Simulation summary

an unsupported 8-cation-layer (011) slab cleaved from ferroelectric o-HfO2 (Pca21) (c as the polar axis, uptake of 3 H2O per surface in a 37 Å² cell) was studied in PBEsol on r2SCAN+rVV10 geometries (remark: not checked against measurements; sensitive to the arrangement of H), where its E_vac(P+ face) − E_vac(P− face) equals -2.26 eV.